Relaxed structures from a DFT study of the aqueous equilibrium [GeF(H2O)2]⁺ ⇌ [GeF(OH)(H2O)] + H⁺

They can include metastable forms and fragments. Learned potentials proposed many of the starting structures.

A dissolved species (1 F, 1 Ge, 6 H and 3 O atoms, charge +1, singlet), relaxed in B3LYP-D4 in a continuum of water:
11
pbc="F F F"
Ge 0.867 0.097 0.387
F -0.187 -0.521 1.741
O -0.774 -0.068 -0.943
O -0.371 2.072 0.744
O 1.056 -2.101 -0.137
H 1.565 -2.278 -0.948
H -0.745 2.12 1.641
H -0.559 -0.389 -1.838
H 0.162 2.879 0.643
H -1.235 0.785 -1.053
H 0.222 -2.595 -0.237

A dissolved species (1 F, 1 Ge, 4 H and 2 O atoms, charge +1, singlet), relaxed in B3LYP-D4 in a continuum of water:
8
pbc="F F F"
Ge 1.342 -0.357 0.191
F 1.546 0.984 -1.013
O -0.203 -1.091 -1.015
O 0.004 0.883 1.216
H -0.476 0.484 1.965
H -0.719 -1.837 -0.656
H -0.845 -0.456 -1.387
H -0.65 1.391 0.698

A dissolved species (1 F, 1 Ge, 8 H and 4 O atoms, charge +1, singlet), relaxed in B3LYP-D4 in a continuum of water:
14
pbc="F F F"
Ge 0.31 0.253 0.19
F -0.588 -1.01 -0.782
O 0.303 -1.496 1.778
O 0.008 1.49 -1.802
O 2.157 -0.761 -0.878
O -1.896 0.784 0.868
H -0.542 -1.975 1.823
H 0.466 -1.182 2.684
H -0.833 1.316 -2.258
H 0.025 2.451 -1.656
H 2.082 -1.727 -0.962
H 2.993 -0.609 -0.406
H -1.95 1.67 1.265
H -2.537 0.795 0.136

A dissolved species (1 F, 1 Ge, 6 H and 3 O atoms, charge +1, singlet), relaxed in B3LYP-D4 in a continuum of water:
11
pbc="F F F"
Ge -0.647 -0.247 0.785
F -1.447 -1.098 -0.616
O 0.879 0.459 -0.525
O 0.72 -2.094 0.775
O -1.711 1.602 -0.092
H 0.931 1.43 -0.596
H 1.777 0.151 -0.304
H 1.476 -2.032 1.384
H 1.096 -2.36 -0.083
H -1.621 1.744 -1.051
H -1.454 2.445 0.321

A dissolved species with 12 outer waters (1 F, 1 Ge, 30 H and 15 O atoms, charge +1, singlet), relaxed in B3LYP-D4 in a continuum of water:
47
pbc="F F F"
Ge -1.07 -1.426 1.249
F -1.928 -2.318 -0.138
O 0.26 -0.528 -0.022
O 0.402 -3.239 1.011
O -2.384 0.254 0.601
H 0.309 0.483 0.058
H 1.22 -0.852 0.032
H 1.208 -3.091 1.563
H 0.747 -3.32 0.087
H -2.36 0.456 -0.374
H -2.174 1.109 1.055
O 2.757 -2.7 2.341
H 3.397 -3.454 2.398
H 2.74 -2.293 3.22
O -2.336 0.812 -2.066
H -1.876 0.033 -2.441
H -1.713 1.57 -2.16
O 1.543 -3.238 -1.529
H 2.124 -2.514 -1.225
H 0.853 -2.787 -2.053
O 3.255 1.52 0.359
H 2.313 1.808 0.372
H 3.618 1.8 1.212
O 2.789 -1.173 0.055
H 2.908 -1.648 0.91
H 3.103 -0.246 0.197
O -0.808 3.107 -1.951
H -1.511 3.628 -1.491
H -0.495 3.653 -2.688
O -2.875 4.063 -0.433
H -3.604 3.487 -0.785
H -3.231 4.964 -0.403
O 0.528 2.06 0.189
H 0.19 2.47 -0.644
H -0.125 2.342 0.869
O -4.63 2.277 -1.513
H -5.183 1.82 -0.861
H -3.947 1.619 -1.772
O 4.488 -4.807 2.323
H 4.183 -5.567 2.845
H 5.37 -4.609 2.675
O -0.689 -1.513 -2.492
H -1.288 -2.021 -1.911
H -0.189 -0.993 -1.83
O -1.733 2.698 1.634
H -1.961 2.997 2.527
H -2.195 3.304 1.004

A dissolved species with 12 outer waters (1 F, 1 Ge, 28 H and 14 O atoms, charge +1, singlet), relaxed in B3LYP-D4 in a continuum of water:
44
pbc="F F F"
Ge 1.649 -0.537 2.371
F 2.203 0.767 1.178
O 1.326 -1.796 0.835
O -0.229 0.169 2.265
H -0.866 -0.469 2.725
H 0.498 -2.374 0.959
H 1.232 -1.37 -0.082
H -0.592 0.315 1.318
O 2.329 5.196 0.109
H 1.388 5.39 0.344
H 2.816 5.247 0.946
O -0.889 -3.141 1.157
H -0.86 -4.124 1.055
H -1.506 -2.796 0.466
O 1.789 2.658 -0.758
H 1.921 2.033 -0.015
H 2.108 3.539 -0.437
O -1.689 -1.721 3.341
H -2.652 -1.609 3.343
H -1.495 -2.364 2.614
O -0.751 -5.868 0.963
H -0.041 -6.166 0.373
H -1.554 -6.275 0.601
O -0.881 3.126 -0.81
H 0.097 2.954 -0.882
H -1.18 3.309 -1.714
O -0.381 5.527 0.524
H -0.672 4.689 0.094
H -0.673 5.452 1.446
O -2.446 -1.875 -0.716
H -2.186 -0.944 -0.517
H -3.415 -1.898 -0.703
O -0.768 -2.476 -2.839
H -0.506 -3.408 -2.785
H -1.457 -2.361 -2.144
O -1.125 0.463 -0.142
H -1.2 1.417 -0.383
H -0.375 0.115 -0.692
O 2.477 1.013 -2.82
H 2.346 1.713 -2.134
H 3.426 0.814 -2.805
O 0.875 -0.75 -1.504
H 1.499 -0.199 -2.042
H 0.409 -1.384 -2.102

A dissolved species with 12 outer waters (1 F, 1 Ge, 32 H and 16 O atoms, charge +1, singlet), relaxed in B3LYP-D4 in a continuum of water:
50
pbc="F F F"
Ge 1.675 0.805 1.452
F 0.637 -0.681 1.225
O 1.306 -2.165 3.863
O 1.048 1.618 -0.253
O 3.123 -0.316 0.1
O -0.478 1.572 2.192
H 0.767 -1.368 4.088
H 1.305 -2.706 4.667
H 0.187 1.267 -0.656
H 1.709 1.788 -1.003
H 2.72 -1.183 -0.219
H 3.937 -0.557 0.57
H -0.676 2.481 1.845
H -1.156 0.979 1.787
O -0.134 0.111 4.562
H -0.314 0.717 3.811
H -1.008 -0.122 4.911
O 2.63 2.237 -2.216
H 2.051 2.911 -2.662
H 2.756 1.529 -2.865
O 1.995 -2.58 -0.732
H 1.205 -2.295 -1.248
H 1.61 -2.955 0.092
O -0.954 3.997 1.06
H -1.733 4.472 1.389
H -1.126 3.855 0.099
O -2.357 -0.097 1.029
H -3.304 -0.051 1.229
H -2.14 -1.056 0.917
O -0.42 -1.772 -1.908
H -0.715 -2.233 -2.727
H -0.929 -2.174 -1.165
O -1.608 -2.673 0.441
H -2.269 -3.381 0.448
H -0.812 -3.04 0.906
O 0.891 4.064 -3.225
H 0.084 3.915 -2.675
H 1.164 4.974 -3.034
O 0.712 -3.565 1.583
H 0.913 -3.055 2.41
H 0.778 -4.5 1.827
O -1.322 3.48 -1.664
H -2.162 3.796 -2.03
H -1.379 2.496 -1.675
O -1.187 0.764 -1.293
H -0.928 -0.111 -1.68
H -1.723 0.526 -0.498
O -1.153 -2.999 -4.279
H -2.045 -2.755 -4.573
H -1.173 -3.967 -4.224

A dissolved species (1 F, 1 Ge, 3 H and 2 O atoms, singlet), relaxed in B3LYP-D4 in a continuum of water:
7
pbc="F F F"
Ge 1.027 -0.427 -0.512
F 1.526 -0.894 1.205
O -0.026 1.291 0.402
O -0.487 -1.486 -0.388
H -0.898 1.048 0.765
H -0.198 2.012 -0.23
H -0.944 -1.545 -1.242

A dissolved species (1 F, 1 Ge, 5 H and 3 O atoms, singlet), relaxed in B3LYP-D4 in a continuum of water:
10
pbc="F F F"
Ge -0.166 -0.465 -0.407
F -0.122 -1.21 1.288
O -2.511 0.004 0.212
O 2.248 -1.079 -0.382
O 0.306 1.201 0.276
H 0.389 1.853 -0.438
H -2.967 0.46 -0.514
H 2.722 -0.513 0.25
H 2.653 -0.878 -1.242
H -2.553 0.627 0.958

A dissolved species (1 F, 1 Ge, 1 H and 1 O atoms, singlet), relaxed in B3LYP-D4 in a continuum of water:
4
pbc="F F F"
Ge -0.325 -0.357 0.891
F 1.301 -1.175 0.75
O -0.108 0.486 -0.703
H -0.869 1.046 -0.938

A dissolved species (1 F, 1 Ge, 3 H and 2 O atoms, singlet), relaxed in B3LYP-D4 in a continuum of water:
7
pbc="F F F"
Ge 0.033 0.002 -1.21
F -1.247 -1.331 -1.166
O 1.21 -1.048 -0.239
O -0.843 0.757 0.678
H 2.094 -0.647 -0.21
H -0.287 0.542 1.448
H -0.96 1.724 0.699

A dissolved species with 12 outer waters (1 F, 1 Ge, 27 H and 14 O atoms, singlet), relaxed in B3LYP-D4 in a continuum of water:
43
pbc="F F F"
Ge 1.056 1.8 -1.929
F -0.501 1.32 -2.863
O 1.28 0.036 -1.322
O -0.109 2.231 -0.291
H 1.978 -0.03 -0.628
H 0.279 1.988 0.599
H -0.471 3.172 -0.232
O 0.837 1.371 2.047
H 0.057 0.79 2.255
H 0.928 1.988 2.789
O -2.567 -0.073 -1.669
H -1.905 0.481 -2.134
H -2.01 -0.723 -1.185
O -3.418 1.087 0.715
H -3.161 0.749 -0.177
H -2.749 0.693 1.315
O 0.534 -3.827 0.301
H 1.289 -3.494 0.841
H 0.93 -4.064 -0.571
O 2.652 -2.781 1.76
H 2.498 -2.792 2.717
H 2.733 -1.825 1.525
O -0.686 -1.434 -0.153
H 0.032 -0.891 -0.569
H -0.291 -2.334 -0.017
O 2.841 -0.147 0.972
H 3.71 0.271 1.066
H 2.207 0.434 1.459
O -3.599 3.788 0.748
H -3.813 4.047 1.657
H -3.525 2.796 0.77
O -1.194 4.612 -0.165
H -0.776 5.203 0.479
H -2.085 4.387 0.219
O 1.516 -1.843 -3.265
H 2.292 -1.619 -3.799
H 1.474 -1.144 -2.561
O -1.331 -0.198 2.127
H -1.089 -0.737 1.319
H -1.515 -0.838 2.831
O 1.572 -4.356 -2.207
H 2.495 -4.649 -2.169
H 1.606 -3.448 -2.606

A dissolved species with 12 outer waters (1 F, 1 Ge, 29 H and 15 O atoms, singlet), relaxed in B3LYP-D4 in a continuum of water:
46
pbc="F F F"
Ge 0.073 -1.254 -2.004
F 0.671 -2.723 -0.927
O -1.672 -1.335 -1.02
O 3.473 -2.528 -0.945
O 0.716 0.028 -0.796
H 1.598 0.389 -1.048
H -2.454 -0.797 -1.388
H 2.514 -2.699 -0.875
H 3.551 -1.934 -1.728
H -1.736 -1.234 -0.019
O -0.911 1.101 2.544
H -0.949 1.435 3.453
H -0.058 0.601 2.46
O -2.792 2.581 -1.513
H -3.378 3.214 -1.073
H -2 2.502 -0.92
O 1.919 3.479 -0.131
H 1.007 3.116 -0.011
H 2.197 3.756 0.755
O -0.565 2.249 0.022
H -0.772 2.024 0.955
H -0.162 1.411 -0.332
O 3.59 -0.659 -3.021
H 3.488 0.123 -2.433
H 4.461 -0.555 -3.432
O -0.047 -2.924 1.737
H -0.91 -2.465 1.754
H 0.189 -2.946 0.786
O -3.762 0.038 -1.703
H -3.472 0.984 -1.629
H -4.269 -0.14 -0.881
O 1.219 -0.412 1.84
H 1.011 -0.254 0.881
H 0.885 -1.327 1.983
O -2.225 -1.108 1.545
H -1.878 -0.285 1.964
H -3.189 -0.966 1.414
O 3.253 1.225 -1.031
H 3.554 0.712 -0.243
H 2.858 2.063 -0.691
O -4.885 -0.658 0.803
H -5.384 0.018 1.288
H -5.461 -1.44 0.804
O 3.893 -0.567 1.004
H 3.8 -1.312 0.362
H 3.013 -0.528 1.44
